Calculated properties

| Crystal | System | Method | Remark | Incorporation energy of ½N₂ into the O vacancy (initial charge 0, final charge -1, Fermi energy at the CBM, negative if exothermic) [eV] | Incorporation energy of ½N₂ into the O vacancy (initial charge +2, final charge -1, Fermi energy at the CBM, negative if exothermic) [eV] |
|---|---|---|---|---|---|
| N on O's site in amorphous InGaZnO4 of low density (5.53 g/cm³) | at an O site originally bonded to Ga at 1.86 Å, Zn at 1.94 Å, In at 2.32 Å, In at 2.40 Å | HISS | a learned potential made the glass; not checked against measurements, and a related check on crystals missed; one site in one model | -0.34 | -1.01 |